Calculated properties

Formula & System & Functional & Remark & Result \\
\hline
surface-fluorinated α-Al₂O₃(0001), 15.3 F nm⁻² & ligand transfer F* + Al(C2H5)3 → C2H5* + AlF(C2H5)2, which hands C2H5 to a top Al atom (originally bonded to 3 O and 3 F), 1.37 nm² cell & rev-vdW-DF2//r2SCAN+rVV10 & not checked against measurements & E_ads of the reactant prior to reaction (more negative = stronger binding) -0.49 eV; reaction energy from the separated reactants to the separated products, in the surface's lowest form found 0.93 eV \\
4H-SiC(0001):H, one H atom per outermost Si & reaction Si-H* + ZnEt2 → Si-ZnEt* + C2H6 (ligand exchange on a hydrogen-ended surface), 0.98 nm² cell & HSE06-D3(BJ)//r2SCAN+rVV10 with a CCSD(T) cluster correction & not checked against measurements; on the hexagonally stacked one of this polytype's two terraces & E(pre-reaction complex) − E(surface) − E(gas-phase reactant) -0.53 eV; reaction energy from separated reactants to separated products -0.88 eV; ΔE_rxn from separated reactants to products still adsorbed on the surface -1.14 eV; energy required to desorb the gaseous product 0.26 eV \\
α-quartz SiO2(10-10) with 7.6 vicinal silanols per nm² & reaction O-H* + Si2Cl6 → O-Si(SiCl3)Cl2* + HCl (first ligand exchange; SiCl3 = trichlorosilyl), 1.31 nm² cell & rev-vdW-DF2//r2SCAN+rVV10 & not checked against measurements & E(pre-reaction complex) − E(surface) − E(gas-phase reactant) -0.49 eV; reaction energy from separated reactants to separated products -0.18 eV; ΔE from infinitely separated reactants to infinitely separated products for the best of the sites tested -0.23 eV; ΔE_rxn from separated reactants to products still adsorbed on the surface -0.25 eV; energy required to desorb the gaseous product 0.07 eV \\
Ge(110), with one H on each top Ge atom & etch step Br2(g) → Br (held as an anion, near the surface but with no covalent bond to it) + Br (on the site's own Ge and its neighbour Ge), with the surface's Ge-Ge (the named bond) parted (the first reaction of Br2 near the Ge-Ge chain bond of (*Ge)(*GeH)2GeBr), 1.36 nm² cell & HSE06-D3(BJ)//r2SCAN+rVV10 with a ωB97M-V cluster correction & not checked against measurements & E_ads of the reactant prior to reaction (more negative = stronger binding) -0.30 eV; energy of the product relative to the separated reactants 0.59 eV \\
fluorinated (101̄0)-oriented wurtzite ZnO, fluorine areal density 11.9×10¹⁴ cm⁻² & ligand transfer F* + TiBr4 → Br* + TiFBr3, which hands Br to a top Zn atom (originally bonded to 4 F and 1 O), 1.34 nm² cell & r2SCAN+rVV10 & not checked against measurements; a ligand has nearly transferred in the adsorbed state; the surface is metastable, as it has a lower form & E_ads of the reactant prior to reaction (more negative = stronger binding) -1.86 eV \\
pristine (110) facet of rutile-phase SnO₂ & etch step PF3(g) → F (on 1 Sn) + PF2 (on 1 O and 1 Sn) (PF3 breaking its P-F bond), 1.29 nm² cell & rev-vdW-DF2//r2SCAN+rVV10 & not checked against measurements; sensitive to the slab's thickness & E_ads = E(surface + reactant) − E(surface) − E(reactant) -0.63 eV; energy change on forming the product from the separated reactants -1.68 eV \\
hydroxylated monoclinic HfO2(-111), with 2.3 terminal OH and 2.3 bridging OH per nm² & reaction O-H* + Sb(NMe2)3 → O-Sb(NMe2)2* + HNMe2 (first ligand exchange), 1.31 nm² cell & ωB97M-V//r2SCAN+rVV10 & not checked against measurements & adsorption energy before reaction, E(adsorbed) − E(separated) -1.83 eV; reaction energy from separated reactants to separated products -1.81 eV; E_rxn at the most stable site found (separated products vs. separated reactants) -2.44 eV; reaction energy to the adsorbed product state, referenced to the separated reactants, before desorption -1.96 eV; ΔE_des of the gaseous product 0.14 eV \\
(001) face of fluorinated anatase TiO₂ with a terminal F coverage of 4.7 per nm² & etch step HCl(g) → Cl (on 1 Ti) + H (on 1 O), with the surface's Ti-F formed (HCl splitting its H-Cl bond, starting over Ti and O), 1.28 nm² cell & HSE06-D3(BJ)//r2SCAN+rVV10 & not checked against measurements & E_ads of the reactant prior to reaction (more negative = stronger binding) -0.18 eV; energy of the product relative to the separated reactants -0.60 eV \\